Computed values

r2SCAN+D3(BJ)-ATM run on monoclinic Mg3In2SnO8 (Cm), neutral Va(Mg) (site 1 of 3), 28 atoms/cell finished: net spin magnetic moment per cell = 2 μB, maximum local spin moment = 0.786 μB